crystal; symmetry; theory; result
AuCa2Si; Fm-3m, #225; PET-OMAD-S (machine-learned potential); lowest zone-centre optic mode frequency (negative when imaginary) 70.79 cm⁻¹
Li2BiSbSe4; P2/m; SCAN0; computed energy band gap 1.99 eV